one-shot HSE06 on r2SCAN+rVV10 orbitals and geometries gives a free-standing (100) slab of tetragonal (P42/nmc) Hf$_{0.5}$Zr$_{0.5}$O$_2$ with 8 cation layers (indexing cell 3.6 × 3.6 × 5.2 Å, alternate-plane Hf/Zr order, substitution per face: 3 × (2 F for one O) per 37 Å²) (remark: not checked against measurements; it may have no barrier to the lower form; only metastable) a surface formation energy (mean of both faces, relative to the crystal and free HF and H2O at 0 K) of -0.80 J/m² and a relative energy ΔE with the bulk m-phase (P21/c) and isolated HF and H$_2$O at 0 K as reference states of -104.5 meV per cation.
scalar-relativistic r2SCAN predicts that the isolated neutral Ti–Pb diatomic system (μ < 0 if Pb is δ−, lowest-energy electronic solution found) has a μ(R = 2.2 Å) of -3.36 D and a μ(R = 2.4 Å) of -1.86 D.
LAK on r2SCAN geometries predicts that an O atom (bonded to 1 Ga and 2 Zn at 1.83 to 1.95 Å) in amorphous In-Ga-Zn-O (In:Ga:Zn = 1:3:2) (no defects, quench #5) (remark: such values missed their lab check; a learned potential made the glass) has a ¹⁷O quadrupolar coupling constant C_Q of 5.02 MHz.
r2SCAN gives Ta/N co-substituted polar orthorhombic ZrO$_2$, Ta at 12.5% of the cation sublattice and N at 6.25% of the anion sublattice (zero stress, one Zr$_{28}$Ta$_4$O$_{60}$N$_4$ SQS supercell, coherent switching path through the t-phase) (remark: not checked against measurements) a polarization switching barrier of 45.0 meV per formula unit, an energy of the switched state relative to the initial state, with the dopant sites unchanged of 1.0 meV per formula unit and a half the switched polarization along c of 51.9 μC/cm².
r2SCAN predicts that an In atom (bonded to 5 O at 1.97 to 2.38 Å) in am-In$_2$O$_3$ (no defects, quench #4) (remark: such values missed their lab check, which had only other elements; a learned potential made the glass) has a ¹¹⁵In quadrupolar coupling constant C_Q of -392 MHz and a η$_Q$ of 0.44.
r2SCAN on HSE06 geometries predicts that a missing O atom in α-alumina [R$\bar{3}$c, #167] (charge -1, spin 1/2, about C1 symmetry, nucleus: O with 3 Al at 1.78 to 1.87 Å, 4.47 Å from the atom with the most spin) (remark: this charge is never the stable one) has a ¹⁷O quadrupole coupling constant of 2.38 MHz and a net unpaired spin inside the atomic Voronoi polyhedron of 0.057 electrons.
PW6B95-D3(BJ)//ωB97X-D3(BJ) gives the pre-reaction adduct for gas-phase formation of MoO(NH$_2$)Cl$_3$ and SiCl(OSiH$_3$)$_3$ from MoOCl$_4$ and Si(NH$_2$)(OSiH$_3$)$_3$ (singlet; second reactant: a molecular model of an amino group on oxide; surface modeled: silicon oxynitride) (remark: not checked against measurements) a ΔH_298 with respect to the isolated reactants of -87.9 kJ mol⁻¹.
ωB97M-V//ωB97X-D3(BJ) gives the gas-phase dissociative electron attachment e⁻ + YCl3(OMe2) → YCl3⁻ + Me2O (remark: not checked against measurements) a thermochemical threshold at 0 K of -0.02 eV.
r2SCAN predicts that a Zn atom (neighbours O at 1.88, 1.94 and 2.04 Å; H at 1.68 Å; nearest metal Zn at 2.76 Å; 1.68 Å from the defect) at an O vacancy holding one H (charge 0; as H on metal; the missing O was bonded to 2 Ga and 1 Zn; nearest metals Ga at 1.6 Å, Ga at 2.0 Å, Zn at 2.2 Å, Ga at 3.3 Å and Ga at 3.5 Å) in amorphous Ga-Zn-O with Ga:Zn = 1:1 (remark: not checked against measurements; a learned potential made the glass; it may ionize in a larger cell; the isotropic part lacks core polarization; this form is never the stable one in HSE06) has a contact hyperfine coupling to the Zn-67 nucleus of 58.2 MHz, a smallest-magnitude principal component of the zinc-67 hyperfine interaction of 53.8 MHz, a ⁶⁷Zn hyperfine tensor eigenvalue of second-largest magnitude of 55.2 MHz and a principal ⁶⁷Zn hyperfine coupling constant of largest magnitude of 65.5 MHz.
LAK on r2SCAN geometries gives an O atom (bonded to 1 Ga and 3 Zn; 2.95 Å from the defect) at an O vacancy holding one H (charge +1; as H on metal; the missing O was bonded to 1 In, 1 Ga and 2 Zn; nearest metals Zn at 2.0 Å, Zn at 2.0 Å, Ga at 2.2 Å, In at 2.9 Å and Zn at 3.1 Å) in amorphous In-Ga-Zn oxide (In:Ga:Zn = 2:1:2) (remark: such values missed their lab check; a learned potential made the glass; includes a lasting rearrangement of the glass) a ¹⁷O quadrupolar coupling constant C_Q of -2.18 MHz.
r2SCAN-D4//ωB97X-D3(BJ) gives dissociative electron capture by gaseous InCl$_2$(OH) to give InCl(OH)⁻ and atomic chlorine (remark: not checked against measurements) a thermochemical threshold at 0 K of 0.82 eV.
PBEsol on rescaled r2SCAN geometries gives a freestanding (111) thin film (t = 0.48 nm) of Nb (niobium) [Im$\bar{3}$m, #229] (thickness of 5 atomic planes) a g(E$_F$), electronic density of states per atom at the Fermi level of 0.970 states/(eV atom).
rev-vdW-DF2 gives the reaction SiHBr2* → SiBr2* + H* on Si-terminated C54-TiSi2(111) a r(Si···H) of the scissile bond in the transition structure of 2.33 Å, an absolute value of the transition-state imaginary frequency, frozen slab of 36 cm-1, a net adsorbate charge at the transition state from Bader analysis of -0.81 e and a zero-point energy contribution to the forward activation barrier of -0.05 eV.
detailed balance with unit sticking on rev-vdW-DF2 gives BH$_2$Cl(ads) on Rh(111) (remark: this method missed its lab check on binding energies; some starts fell apart, so it may be short-lived) a log10 of the desorption rate constant in s⁻¹ at 200 °C of -7.7, a log10 of the desorption rate constant in s⁻¹ at 300 °C of -3.5 and a log10 of the desorption rate constant in s⁻¹ at 400 °C of -0.6.
r2SCAN+rVV10 predicts that an adatom of Se on free-standing puckered monolayer GeSe (remark: one charge is never the lowest in HSE06 (negative U); an unsure charge correction; such values missed their lab check) has a (2−/−) double acceptor level above the valence band of 1.46 eV, a (2−/−) double acceptor level below the conduction band of 0.14 eV and a charge-state transition energy E(-1/-2) on the absolute vacuum scale of -3.52 eV.
PBEsol gives the Σ59 (553)[1-10] symmetric tilt grain boundary in diamond-cubic C (remark: not checked against measurements; the work of separation may be too high; may not be converged; the cut leaves faces that lie above the crystal's plain ones) a W$_{sep}$ of 7.64 J/m².
r2SCAN + Kubo-Greenwood on PBEsol geometries predicts that randomly placed Co vacancies in CoSi2 [Fm-3m] (5.8 per 100 lattice sites, or 17% of the Co sites, atoms at rest, averaged over directions) (remark: not checked against measurements) has a residual electrical resistivity of 55.0 micro-ohm cm and a residual electrical resistivity normalized by defect concentration of 9.5 μΩ cm per % of sites.
r2SCAN+rVV10//rev-vdW-DF2 gives cyclo[C(C(CH$_2$)(CH$_3$))CH(O)CHC(CH$_2$)CHCH]* + O* → cyclo[C(C(CH$_2$)$_2$)CH(O)CHC(CH$_2$)CHCH]* + OH* on Ru(0001) (remark: not checked against measurements) a surface reaction energy ΔE, each adsorbate in its own cell of 0.10 eV.
HSE06 on r2SCAN geometries predicts that an In atom (neighbours O at 2.07, 2.13, 2.14, 2.18 and 2.21 Å; nearest metal In at 3.05 Å; 4.52 Å from the defect) at an O vacancy (charge +1; the missing O was bonded to 2 In and 2 Zn; nearest metals Zn at 2.0 Å, In at 2.1 Å, In at 2.3 Å, Zn at 2.4 Å and In at 3.2 Å) in amorphous In-Ga-Zn-O (In:Ga:Zn = 1:1:2) (remark: not checked against measurements; a learned potential made the glass; this method's Ga and In couplings were 30 to 70% too small in two measured radicals; the isotropic part lacks core polarization; this form is never the stable one in HSE06) has a ¹¹⁵In Fermi contact hyperfine coupling of 109 MHz, a ¹¹⁵In A-tensor principal value (smallest by absolute value) of 106 MHz, a middle eigenvalue of the In-115 hyperfine matrix (ordered by magnitude) of 107 MHz and a strongest principal hyperfine coupling to the indium-115 nucleus of 113 MHz.
rev-vdW-DF2 gives the reaction SiH3OH* → SiH2OH* + H* on W(110) (remark: not checked against measurements) a surface reaction energy ΔE, each adsorbate in its own cell of -0.35 eV.
r2SCAN predicts that substitutional C on the N site in sinoite (disilicon dinitride oxide) has a nearest-neighbour distance d$_{NN}$ of C (neighbour: Si), charge +1 of 1.83 Å and a Δr(C) from the lattice site, q = +1 of 0.05 Å.
r2SCAN + SOC gives TiOsGe [Ima2, #46] (crystal structure from r2SCAN, cell edges c, a, b in order of increasing length) an average Fermi velocity of 2.54 ×10⁵ m/s.
HSE06 predicts that a Si dangling bond (backed by two Si and one O) with added H near the interface of HfO2/SiO2 on Si(001) (0.6 Å into the Si from interface 1, the upper (001) face of Si against SiO2) (remark: one site in one model; a lower structure may be missing; this method missed its lab check) has an energy released on binding a free H atom, with the defect in charge state 0 both before and after of 3.52 eV, a BE relative to gas-phase atomic H (E$_F$ − E$_V$ = 0 in Si, positive = favorable binding) of 3.12 eV, a dissociation energy to release a free H atom with the Fermi level at midgap of Si (positive if bound) of 3.52 eV and a binding energy E$_b$ with respect to a free H atom (E$_F$ at the Si CBM, E$_b$ > 0 if bound) of 3.52 eV.
HSE06 + Boltzmann transport with a constant relaxation time gives LuSn$_2$ [Cmcm, #63] (crystal structure from r2SCAN, cell edges c, a, b in order of increasing length) (remark: the same calculation in r2SCAN missed its lab check on Hall coefficients for a constant mean free path; the mean Hall coefficient's sign depends on the scattering that is assumed) an initial slope dρ_H/dB of the ordinary Hall resistivity for B ∥ a at 295 K (negative if electron-like) of -0.895 ×10⁻¹⁰ m³/C, an ordinary R$_H$ at 295 K (H ∥ b, low-field limit, negative if electron-like) of -1.16 ×10⁻¹⁰ m³/C, a weak-field ordinary Hall constant at 295 K for a c-axis field (positive if hole-like) of -1.54 ×10⁻¹⁰ m³/C and an orientation-averaged normal Hall coefficient at 295 K (low field, negative for n-type conduction) of -1.20 ×10⁻¹⁰ m³/C.
PBEsol ΔSCF on r2SCAN+rVV10 geometries gives an O atom (bonded to H and C; accepting an H bond from O, donating an H bond to O) of intact adsorbed HCOOH on InGaZnO$_4$ (amorphous, 6.9 surface OH per nm²) (coverage 0.86 × 10¹⁴ cm⁻²) (remark: not checked against measurements; one small patch, and a learned potential made the glass; the surface is metastable, as it has a lower form) a XPS chemical shift of O 1s vs. O bonded to H and C in the free HCOOH molecule of -2.62 eV.
PBE0-D3(BJ)//ωB97X-D3(BJ) predicts that gaseous RhOF (name: fluorooxorhodium) (remark: not checked against measurements) has a VIE of 10.58 eV, an adiabatic IP of 10.22 eV, an EA_v of 2.57 eV, an adiabatic electron affinity (AEA) of 2.68 eV and an E(neutral) − E(anion) at the anion's equilibrium geometry of 2.87 eV.
ωB97X-D3(BJ) predicts that gaseous CHF2OCH3⁺ (doublet, cation of: difluoromethyl methyl ether) has a Hirshfeld spin population on the CH group of 0.01 and a Hirshfeld N$_α$ − N$_β$ for each F atom of 0.01.
HSE06 predicts that S interstitial inside the layer of free-standing monolayer 2H-WS$_2$ (remark: the same atoms are lower as another defect; such sites, shapes and spins missed their lab check) has a total spin magnetisation (q = +2) of 0.0 μB, a total spin magnetisation (q = +1) of 1 μB, a total spin magnetisation (q = 0) of 0.0 μB and a total spin magnetisation (q = -2) of 2 μB.
HSE06 gives a Si dangling bond (backed by two Si and one O) near the interface of SiO2 on Si(001) (model 3) (depth in Si = 0.8 Å, relative to interface 2) (remark: one site in one model) a total spin moment in charge state -1 of 0.00 μB, a nearest-neighbor distance of the Si atom, to O, charge state -1 of 1.681 Å and an IAO partial charge on Si (charge state -1) of 0.27 e.
HISS predicts that an O vacancy near the o-Hf$_{0.5}$Zr$_{0.5}$O$_2$(100)/a-SiO$_2$ interface (1.8 Å into orthorhombic Hf$_{0.5}$Zr$_{0.5}$O$_2$ from interface 1, site bonded to 2 Hf + 1 Zr) (remark: one site in one model; the same calculation in HSE06 missed its lab check) has an effective U for charge state 0 of 1.29 eV and an effective U for charge state -1 of -0.09 eV.
r2SCAN predicts that H migration by the interstitial mechanism in zinc-blende AlAs [F-43m] (path: the lowest for long-range travel, charge +1) (remark: it may have changed its form; not checked against measurements) has a migration energy at -2% biaxial strain in the (001) plane for the most favorable orientation of 0.390 eV.
HSE06 (partly with r2SCAN force constants) + T-matrix and Boltzmann transport gives substitutional C on the B site in zinc-blende boron phosphide (net charge +1 per defect, number density 1 x 10^20/cm^3, scattering by free charge carriers excluded) (remark: the same calculation in r2SCAN missed its lab check on dopants that give free carriers) a phonon heat conductivity at a temperature of 200 K of 940 W/mK, a phonon heat conductivity at a temperature of 400 K of 338 W/mK and a phonon heat conductivity at a temperature of 600 K of 205 W/mK.